Formula; Case; Method; Remark; Result
Si(100)-(2×1) with two Cl per dimer, one on each dimer atom; reaction SiCl4 → SiCl3* + Cl* (opening one of the surface's Si-Si bonds), 1.18 nm² of surface per supercell; HSE06-D3(BJ)//r²SCAN+rVV10; r2SCAN+rVV10 missed its lab check on barriers; "activation energy from the adsorbed state 3.78 eV; ΔE_TS (vs. separated reactants) 3.43 eV"
hydroxylated (101) face of α-cristobalite (SiO2) bearing 4.9 Q³ silanols per nm²; etch step (*O)SiF3 + HF(g) → *OH + SiF4(g) (HF breaking the last Si-O back bond), simulation box with 1.63 nm² in-plane area; HSE06-D3(BJ)//r²SCAN+rVV10 with a ωB97M-V cluster correction; r2SCAN+rVV10 missed its lab check on barriers; "activation barrier relative to the adsorbed reactants 1.28 eV; transition state energy E_TS referenced to the free reactants 0.71 eV; energy barrier for the back reaction from the adsorbed product complex 1.02 eV"
amorphous Si3N4 with 4.3 NH2 and 4.3 NH per nm²; "reaction N-H* + MoO2(acac)2 → N-MoO2(acac)* + Hacac (MoO2(acac)2 = bis(acetylacetonato)dioxomolybdenum) at a full inhibitor layer of acetylacetone (enol) (bound by Hacac + NH2* → C5H7O2* + NH3; 3.4 per nm²), 1.16 nm² cell"; r²SCAN+rVV10; "not checked against measurements; crowded by its periodic images; from a constrained structure, not a true saddle; its edge-sharing tetrahedra may be unusually reactive; one patch of a glass that a learned potential made; the slab has a lower form"; activation energy from the adsorbed state 4.61 eV
Si0.5Ge0.5(100)-(2×1) slab with one Cl adsorbed on each atom of the surface dimers; reaction Cl* + Si2H6 → H* + SiH2(SiH3)Cl, 1.22 nm² of surface per supercell; HSE06-D3(BJ)//r²SCAN+rVV10; "r2SCAN+rVV10 missed its lab check on barriers; a lower path may exist; a lower, reacted state exists; one random arrangement of the alloy"; activation energy from the adsorbed state 1.38 eV
amorphous Al2O3 film surface with an areal OH density of 7.2/nm²; "reaction Mo(C6H6)2 → Mo(C6H6)* + C6H6 at a full inhibitor layer of acetylacetone (enol) (bound by Hacac + OH* → C5H7O2* + H2O; 3.6 per nm²), less one molecule per cell,, 1.11 nm² of surface per supercell"; r²SCAN+rVV10; "not checked against measurements; a lower path may exist; from a constrained structure, not a true saddle; one patch of a glass that a learned potential made; the constraint may raise the top; the slab has a lower form; the true top may be higher"; activation energy from the adsorbed state 2.36 eV
4H-SiC(000-1) with single-bilayer steps and hydrogen passivation everywhere but the reaction site; reaction Br* + H* → HBr(g) (recombinative desorption) at an atom of a step's edge and a top atom bonded to it (Si-Br and C-H), slab model with a 2.62 nm² lateral cell; r²SCAN+rVV10; "this method missed its lab check on barriers; the saddle may be that of another motion"; "ΔE‡ 3.65 eV; reverse barrier height with respect to the products in their adsorbed state 0.11 eV; ΔE‡_overall, largest rise from any state to a subsequent one, desorption step included 3.93 eV"
amorphous HfO2 film surface with an areal OH density of 6.7/nm²; "reaction [C2H5O]* + Hf(OtBu)4 → OtBu* + [C2H5O]Hf(OtBu)3 (Hf(OtBu)4 = tetrakis(tert-butoxo)hafnium) at a full inhibitor layer of ethanol (bound by EtOH + OH* → C2H5O* + H2O; 5.9 per nm²), 1.19 nm² of surface per supercell"; ωB97M-V//r²SCAN+rVV10; "not checked against measurements; crowded by its periodic images; from a constrained structure, not a true saddle; one patch of a glass that a learned potential made; the constraint may raise the top"; activation energy from the adsorbed state 2.76 eV
clean (100) surface of TiN; "reaction Hf(NEtMe)4 → C12H31HfN4* + H* (by C-H scission, with the H going to the surface's N; Hf(NEtMe)4 = tetrakis(ethylmethylamido)hafnium), 1.16 nm² of surface per supercell"; optB88-vdW//r²SCAN+rVV10; "r2SCAN+rVV10 missed its lab check on barriers; crowded by its periodic images"; "activation energy from the adsorbed state 1.30 eV; ΔE_TS (vs. separated reactants) -1.38 eV"